Simulation summary

When trigonal Co8TaW2Ti (space group No. 156) is calculated with DFT (PBEsol), the formation energy is -0.2 eV per atom.